Computed values

the aqueous oxidation of the Si-H bond of SiH2(SiH3)-H (a cluster model of silicon) by peracetic acid with HF (3 further explicit waters, etchant at 1 mol/L, its parts already together, one-step oxidation) was studied in ωB97M-V/SMD//B3LYP-D4 (remark: this method missed its lab check), where its contribution of the gas-phase electronic energy to Δ‡G at T = 25 °C equals 121.5 kJ mol⁻¹, its solvation part of ΔG_act (continuum model, T = 25 °C) equals -28.7 kJ mol⁻¹, its contribution of the zero-point energy change to the free energy of activation at 25 °C equals -0.2 kJ mol⁻¹, its thermal enthalpy term ΔH‡_therm of the Gibbs energy of activation at 25 °C equals 0.8 kJ mol⁻¹ and its −TΔS contribution to ΔG‡ at 25 °C equals 46.0 kJ mol⁻¹.
Mo–O bond cleavage in MoO₂(OH)-OMoO₂OH (MoO₃ cluster model) by two HF molecules in aqueous solution (3 further explicit waters, etchant at 1 mol/L, its parts already together, a path on which the metal first binds the new group) was studied in ωB97M-V/SMD//B3LYP-D4 (remark: this method missed its lab check; a lower path may exist; the metal has fewer neighbors than in many solids, so may react far more easily than its film; the metal may hold too few waters; ωB97M-V's barriers on metals are below measured ones; forms with a further bridge, which can be much lower, were left out), where its contribution of the gas-phase electronic energy to Δ‡G at T = 25 °C equals -15.0 kJ mol⁻¹, its solvation part of ΔG_act (continuum model, T = 25 °C) equals 38.9 kJ mol⁻¹, its contribution of the zero-point energy change to the free energy of activation at 25 °C equals -1.0 kJ mol⁻¹, its thermal enthalpy term ΔH‡_therm of the Gibbs energy of activation at 25 °C equals -0.4 kJ mol⁻¹ and its −TΔS contribution to ΔG‡ at 25 °C equals -0.9 kJ mol⁻¹.
Within ωB97M-V/SMD//B3LYP-D4, H₃PO₄-assisted hydrolysis of the Si–O bond in the SiO₂ cluster model Si(OH)₃-OSi(OH)F₂ in aqueous solution (3 further explicit waters, etchant at 1 mol/L, associative path) (remark: this method missed its lab check) is found to have a contribution of the gas-phase electronic energy to Δ‡G at T = 25 °C of 63.9 kJ mol⁻¹, a solvation part of ΔG_act (continuum model, T = 25 °C) of 5.1 kJ mol⁻¹, a contribution of the zero-point energy change to the free energy of activation at 25 °C of -2.6 kJ mol⁻¹, a thermal enthalpy term ΔH‡_therm of the Gibbs energy of activation at 25 °C of -6.6 kJ mol⁻¹ and a −TΔS contribution to ΔG‡ at 25 °C of 14.0 kJ mol⁻¹.
Within ωB97M-V/SMD//B3LYP-D4, the aqueous cleavage of the Si-O bond of Si(OSiH3)2Cl-OSiH3 (a cluster model of SiO2) by water (helped by H3PO4) (3 further explicit waters, etchant at 1 mol/L, associative path) (remark: this method missed its lab check; a structure keeps a stray imaginary mode) is found to have a contribution of the gas-phase electronic energy to Δ‡G at T = 25 °C of -20.3 kJ mol⁻¹, a solvation part of ΔG_act (continuum model, T = 25 °C) of 34.5 kJ mol⁻¹, a contribution of the zero-point energy change to the free energy of activation at 25 °C of -10.0 kJ mol⁻¹ and a thermal enthalpy term ΔH‡_therm of the Gibbs energy of activation at 25 °C of -2.6 kJ mol⁻¹.
Within ωB97M-V/SMD//B3LYP-D4, neutral aqueous hydrolysis of MoO₂(OH)–OMoO₂OH (a cluster mimicking MoO₃) at the Mo–O bond (4 further explicit waters, in pure water, hydrolysis) (remark: this method missed its lab check; the metal has fewer neighbors than in many solids, so may react far more easily than its film; the metal may hold too few waters; ωB97M-V's barriers on metals are below measured ones; forms with a further bridge, which can be much lower, were left out) is found to have a contribution of the gas-phase electronic energy to Δ‡G at T = 25 °C of -22.8 kJ mol⁻¹, a solvation part of ΔG_act (continuum model, T = 25 °C) of 65.1 kJ mol⁻¹, a contribution of the zero-point energy change to the free energy of activation at 25 °C of -13.1 kJ mol⁻¹, a thermal enthalpy term ΔH‡_therm of the Gibbs energy of activation at 25 °C of -2.0 kJ mol⁻¹ and a −TΔS contribution to ΔG‡ at 25 °C of 2.4 kJ mol⁻¹.
the reaction in water of the HF₂⁻ anion with the silicon nitride model compound SiF₃-NHSiF₃ to break the Si–N bond (3 further explicit waters, etchant at 1 mol/L, associative path) was studied in ωB97M-V/SMD//B3LYP-D4 (remark: this method missed its lab check; ωB97M-V's Si-N barriers are far below those from measured etch rates), where its contribution of the gas-phase electronic energy to Δ‡G at T = 25 °C equals 95.9 kJ mol⁻¹, its solvation part of ΔG_act (continuum model, T = 25 °C) equals -57.1 kJ mol⁻¹, its contribution of the zero-point energy change to the free energy of activation at 25 °C equals -4.5 kJ mol⁻¹, its thermal enthalpy term ΔH‡_therm of the Gibbs energy of activation at 25 °C equals -0.1 kJ mol⁻¹ and its −TΔS contribution to ΔG‡ at 25 °C equals 1.4 kJ mol⁻¹.
Hf-N cleavage by aqueous OH⁻ etchant on surface-oxidized Hf nitride (surface cluster model HfF₃-NHHf(OH)₃) (3 further explicit waters, etchant at 1 mol/L, hydrolysis) was studied in ωB97M-V/SMD//B3LYP-D4 (remark: this method missed its lab check; the metal has fewer neighbors than in many solids, so may react far more easily than its film; the metal may hold too few waters; ωB97M-V's barriers on metals are below measured ones; forms with a further bridge, which can be much lower, were left out), where its contribution of the gas-phase electronic energy to Δ‡G at T = 25 °C equals 61.0 kJ mol⁻¹, its solvation part of ΔG_act (continuum model, T = 25 °C) equals 16.4 kJ mol⁻¹, its contribution of the zero-point energy change to the free energy of activation at 25 °C equals 3.9 kJ mol⁻¹, its thermal enthalpy term ΔH‡_therm of the Gibbs energy of activation at 25 °C equals -3.1 kJ mol⁻¹ and its −TΔS contribution to ΔG‡ at 25 °C equals 7.1 kJ mol⁻¹.
the aqueous cleavage of the Si-N bond of Si(NH2)F2-N(SiH3)2 (a cluster model of silicon nitride) by two HF (3 further explicit waters, etchant at 1 mol/L, its parts already together, associative path) was studied in ωB97M-V/SMD//B3LYP-D4 (remark: this method missed its lab check; rough, as its top isn't a saddle; ωB97M-V's Si-N barriers are far below those from measured etch rates), where its contribution of the gas-phase electronic energy to Δ‡G at T = 25 °C equals 0.4 kJ mol⁻¹, its solvation part of ΔG_act (continuum model, T = 25 °C) equals -21.2 kJ mol⁻¹, its contribution of the zero-point energy change to the free energy of activation at 25 °C equals 7.1 kJ mol⁻¹, its thermal enthalpy term ΔH‡_therm of the Gibbs energy of activation at 25 °C equals 1.0 kJ mol⁻¹ and its −TΔS contribution to ΔG‡ at 25 °C equals 52.1 kJ mol⁻¹.
Within ωB97M-V/SMD//B3LYP-D4, the SiF₃-SiH₂SiH₃ + CH3CO3H reaction (aqueous Si-Si oxidation, cluster model of Si) (3 further explicit waters, etchant at 1 mol/L, multistep oxidation) (remark: this method missed its lab check) is found to have a contribution of the gas-phase electronic energy to Δ‡G at T = 25 °C of 83.4 kJ mol⁻¹, a solvation part of ΔG_act (continuum model, T = 25 °C) of -91.5 kJ mol⁻¹, a contribution of the zero-point energy change to the free energy of activation at 25 °C of 0.9 kJ mol⁻¹, a thermal enthalpy term ΔH‡_therm of the Gibbs energy of activation at 25 °C of -1.0 kJ mol⁻¹ and a −TΔS contribution to ΔG‡ at 25 °C of 55.4 kJ mol⁻¹.
Within ωB97M-V/SMD//B3LYP-D4, the aqueous oxidation of the Ge-Si bond of Ge(OH)-Si at a corner of a ten-atom cage cut from silicon and capped with H, as on a (111) face, with Si elsewhere (a cluster model of SiGe) by H2O2 (3 further explicit waters, etchant at 1 mol/L, multistep oxidation) (remark: this method missed its lab check; ωB97M-V's barriers for Ge and SiGe are far above those from measured etch rates) is found to have a contribution of the gas-phase electronic energy to Δ‡G at T = 25 °C of -18.0 kJ mol⁻¹, a solvation part of ΔG_act (continuum model, T = 25 °C) of 49.7 kJ mol⁻¹, a contribution of the zero-point energy change to the free energy of activation at 25 °C of 0.7 kJ mol⁻¹, a thermal enthalpy term ΔH‡_therm of the Gibbs energy of activation at 25 °C of 1.6 kJ mol⁻¹ and a −TΔS contribution to ΔG‡ at 25 °C of 52.5 kJ mol⁻¹.
Within ωB97M-V/SMD//B3LYP-D4, H₃PO₄-assisted hydrolysis of the Si–N bond in the SiCN cluster model Si(OH)₃-N(CH₃)₂ in aqueous solution (3 further explicit waters, etchant at 1 mol/L, associative path) (remark: this method missed its lab check; ωB97M-V's Si-N barriers are far below those from measured etch rates) is found to have a contribution of the gas-phase electronic energy to Δ‡G at T = 25 °C of 81.8 kJ mol⁻¹, a solvation part of ΔG_act (continuum model, T = 25 °C) of -61.9 kJ mol⁻¹, a contribution of the zero-point energy change to the free energy of activation at 25 °C of -2.8 kJ mol⁻¹ and a −TΔS contribution to ΔG‡ at 25 °C of 1.9 kJ mol⁻¹.
Within ωB97M-V/SMD//B3LYP-D4, the aqueous Ti(OH)₃-OTi(OH)₃ + H₂O₂ reaction (Ti–O cleaved, etchant O–O bond preserved, TiO₂ cluster model) (3 further explicit waters, etchant at 1 mol/L, a path on which the metal first binds the new group) (remark: this method missed its lab check; the metal has fewer neighbors than in many solids, so may react far more easily than its film; the metal may hold too few waters; ωB97M-V's barriers on metals are below measured ones; forms with a further bridge, which can be much lower, were left out) is found to have a contribution of the gas-phase electronic energy to Δ‡G at T = 25 °C of 57.9 kJ mol⁻¹, a solvation part of ΔG_act (continuum model, T = 25 °C) of -6.6 kJ mol⁻¹, a contribution of the zero-point energy change to the free energy of activation at 25 °C of -3.7 kJ mol⁻¹, a thermal enthalpy term ΔH‡_therm of the Gibbs energy of activation at 25 °C of -0.9 kJ mol⁻¹ and a −TΔS contribution to ΔG‡ at 25 °C of 0.3 kJ mol⁻¹.
Within ωB97M-V/SMD//B3LYP-D4, the aqueous cleavage of the Ge-Si bond of Ge(SiH3)(OH)F-SiH3 (a cluster model of SiGe) by OH⁻ (3 further explicit waters, etchant at 1 mol/L, associative path) (remark: this method missed its lab check; ωB97M-V's barriers for Ge and SiGe are far above those from measured etch rates) is found to have a contribution of the gas-phase electronic energy to Δ‡G at T = 25 °C of 89.3 kJ mol⁻¹, a solvation part of ΔG_act (continuum model, T = 25 °C) of 19.7 kJ mol⁻¹, a contribution of the zero-point energy change to the free energy of activation at 25 °C of -18.4 kJ mol⁻¹, a thermal enthalpy term ΔH‡_therm of the Gibbs energy of activation at 25 °C of -0.1 kJ mol⁻¹ and a −TΔS contribution to ΔG‡ at 25 °C of -1.8 kJ mol⁻¹.
HCl attack on a Sc(OH)₂(H₂O)-NHSc(OH)₂(H₂O) cluster representing ScN with Sc–N bond rupture in aqueous medium (3 further explicit waters, etchant at 1 mol/L, its parts already together, a path on which the metal first binds the new group) was studied in ωB97M-V/SMD//B3LYP-D4 (remark: this method missed its lab check; the metal has fewer neighbors than in many solids, so may react far more easily than its film; the metal may hold too few waters; ωB97M-V's barriers on metals are below measured ones; forms with a further bridge, which can be much lower, were left out), where its contribution of the gas-phase electronic energy to Δ‡G at T = 25 °C equals 22.0 kJ mol⁻¹, its solvation part of ΔG_act (continuum model, T = 25 °C) equals 24.2 kJ mol⁻¹, its contribution of the zero-point energy change to the free energy of activation at 25 °C equals 7.5 kJ mol⁻¹, its thermal enthalpy term ΔH‡_therm of the Gibbs energy of activation at 25 °C equals -11.5 kJ mol⁻¹ and its −TΔS contribution to ΔG‡ at 25 °C equals 25.2 kJ mol⁻¹.
Within ωB97M-V/SMD//B3LYP-D4, the aqueous cleavage of the B-N bond of B(NH₂)₂-NHB(NH₂)₂ (a cluster model of boron nitride) by water, assisted by H₃PO₄ (3 further explicit waters, etchant at 1 mol/L, associative path) (remark: this method missed its lab check; probably overstates the barrier, as another protonated group would leave first) is found to have a contribution of the gas-phase electronic energy to Δ‡G at T = 25 °C of 86.9 kJ mol⁻¹, a solvation part of ΔG_act (continuum model, T = 25 °C) of -7.5 kJ mol⁻¹, a contribution of the zero-point energy change to the free energy of activation at 25 °C of -13.9 kJ mol⁻¹, a thermal enthalpy term ΔH‡_therm of the Gibbs energy of activation at 25 °C of -0.7 kJ mol⁻¹ and a −TΔS contribution to ΔG‡ at 25 °C of 0.8 kJ mol⁻¹.
H₃O⁺-assisted cleavage of the Y–O bond by HF in water for the Y(OH)₂(H₂O)-OY(OH)₂(H₂O) cluster model of Y₂O₃ (3 further explicit waters, etchant at 1 mol/L, its parts already together, a path on which the metal first binds the new group) was studied in ωB97M-V/SMD//B3LYP-D4 (remark: this method missed its lab check; the metal has fewer neighbors than in many solids, so may react far more easily than its film; the metal may hold too few waters; ωB97M-V's barriers on metals are below measured ones; forms with a further bridge, which can be much lower, were left out), where its contribution of the gas-phase electronic energy to Δ‡G at T = 25 °C equals 87.3 kJ mol⁻¹, its contribution of the zero-point energy change to the free energy of activation at 25 °C equals -2.4 kJ mol⁻¹, its thermal enthalpy term ΔH‡_therm of the Gibbs energy of activation at 25 °C equals -1.6 kJ mol⁻¹ and its −TΔS contribution to ΔG‡ at 25 °C equals 2.9 kJ mol⁻¹.